Calculated properties

BiSeI (space group Pnma) | r2SCAN+D4 | density 6.83 g/cm³ | energy above competing phases -14 meV/atom; vs measured: density = 7.16 g/cm³ (298 K, X-ray)
KBi3O4I2 (space group Amm2, orthorhombic) | r²SCAN | density 7.15 g/cm³ | energy above competing phases 17 meV/atom | cohesive energy 3.48 eV/atom
Lu4RuOs (space group I422) | r²SCAN | density 12.22 g/cm³ | energy above competing phases 25 meV/atom | cohesive energy 5.66 eV/atom | states at Fermi level 0.53 per eV per atom
Li2MnO2F (space group C2/m) | r2SCAN+U | density 3.73 g/cm³ | energy above competing phases 20 meV/atom
BaPb(CO3)2 (space group Pm, monoclinic) | r²SCAN | density 5.19 g/cm³ | energy above competing phases 27 meV/atom | cohesive energy 5.66 eV/atom
LiLuSn2Se4 (space group Cmmm, orthorhombic) | r2SCAN+rVV10 | density 6.13 g/cm³ | cohesive energy 4.13 eV/atom | states at Fermi level 0.003 per eV per atom
HfSb (space group P63/mmc, hexagonal) | r2SCAN+rVV10 | density 10.39 g/cm³ | cohesive energy 5.30 eV/atom | states at Fermi level 0.347 per eV per atom
MnGe3Te4 (space group R3m, rhombohedral) | r2SCAN+rVV10 | density 6.21 g/cm³ | energy above competing phases 36 meV/atom | cohesive energy 3.36 eV/atom
Na2AgSbS3 (space group P21/m, monoclinic) | r²SCAN | density 3.65 g/cm³ | energy above competing phases 43 meV/atom | cohesive energy 3.09 eV/atom
ScSeI (space group Pmmn) | r2SCAN+rVV10 | density 4.51 g/cm³ | energy above competing phases -3 meV/atom | cohesive energy 4.53 eV/atom
CuNbS2 (space group Pnma) | r²SCAN | density 5.52 g/cm³ | energy above competing phases 67 meV/atom | cohesive energy 5.00 eV/atom
TlGeCl3 (space group R3c, rhombohedral) | rev-vdW-DF2 | density 4.39 g/cm³